Simulation summary

formula; space group; case; functional; remark; result; lab value
CdHg3S3Te; R3m; -; HSE06; -; hole mass (harmonic mean over directions) 0.136 m_e; -
La3O4Cl; P4/mmm; -; PBEsol; without LO-TO splitting; highest zone-center phonon 522 cm⁻¹; -
CaNi3; R-3m; -; HSE06; without LO-TO splitting; highest zone-center phonon 241 cm⁻¹; -
Pb2SnSe2Te; P3m1; -; MACE-MPA-0 (machine-learned potential); -; formation energy -0.48 eV per atom; -
Zr2Ni2Sn; Cmmm; +1.5% biaxial strain in the (010) plane; HSE06; without LO-TO splitting; highest zone-center phonon 244 cm⁻¹; -
Rb2CaZnF6; Fm-3m; -; r2SCAN; -; volume 15.6 Å³ per atom; -
ordered AlP0.5As0.5; P3m1; -; PBEsol; without LO-TO splitting; highest zone-center phonon 413 cm⁻¹; -
Hf3N4; R-3m; -; DD-r²SCANH; -; theoretical smallest direct gap 2.541 eV; Hf3N4 (cubic (c-Hf3N4), I-43d): band gap = 1.8 eV